{"compound": "α-cristobalite SiO2 (101) slab, Si-CH3 coverage 4.9 nm⁻²", "system": "etch step (*O)3Si(CH3) + HF(g) + HF(g) → (*O)3SiF + CH4(g) + HF(g) (HF replacing CH3, with a second HF as the proton's relay), supercell cross-section 1.63 nm²", "method": "HSE06-D3(BJ)//r²SCAN+rVV10", "remark": "not checked against measurements", "total binding energy of the two coadsorbed reactants relative to the free molecules and surface (negative if bound) [eV]": -0.86, "reaction energy ΔE_r (free reactants → free products) [eV]": -1.50, "E(adsorbed products) − E(separated reactants) [eV]": -1.89, "energy to remove the two co-adsorbed product molecules to the gas phase [eV]": 0.39}